We ran HSE06 on the O-site F dopant in a-InGaZnO₄ (3 K/ps quench) (site average) (remark: a learned potential made the glass; not checked against measurements; some sites trap no further electrons; some of its traps are shallow in r2SCAN, and may ionise in a larger cell) and found that its (+/-) defect level below the bottom of the conduction band is -0.72 eV.